Task: estimate the HSE result for C5H11NNiO7S in P21, monoclinic.
Answer: computed bandgap energy 4.95 eV

Task: estimate the r²SCAN result for BaGeO2(OH)2 in Cc, monoclinic.
Answer: computed bandgap energy 4.72 eV